Calculated properties

According to r2SCAN ΔSCF on r2SCAN+rVV10 geometries, a surface Al atom (bonded to 4 O, and to Cl of the adsorbate; 1.0 Å below the adsorbate-free surface's top heavy atom) beside reacted BCl3 (split into BCl2 (on Al and O) and Cl (on Al)) on bare amorphous Al2O3 (coverage 0.90 per nm²) (remark: its lab check passed, but had no case like this; one small patch, and a learned potential made the glass; other products may be lower) has a binding energy offset of the aluminum 2p3/2 photoemission peak from the substrate's own peak of 0.60 eV, an initial-state part of BE(Al 2p3/2) − BE(substrate Al 2p3/2) of 0.59 eV and a relaxation contribution to the Al 2p3/2 chemical shift with respect to the substrate peak of 0.01 eV.